Computed values

We ran PBEsol on elpasolite CLLC (remark: doubtful) and found that its hole conductivity effective mass (directional harmonic mean) is 1.760 mₑ.
We ran PBE on Ga2AlAs3 (Cc) and found that its hole conductivity effective mass (directional harmonic mean) is 0.108 mₑ and its energy relative to the Imm2 ordering is -0.002 meV atom⁻¹.
When lithium indium tungstate (LiInW2O8) (P2) is calculated with PBEsol (remark: doubtful), the hole conductivity effective mass (directional harmonic mean) is 2.646 mₑ.
We ran LDA on fluorite TiO2 (Fm-3m) and found that its hole conductivity effective mass (directional harmonic mean) is 0.576 mₑ. Experiment gives TiO2 (anatase, I41/amd) a hole mass of 0.8 m_e.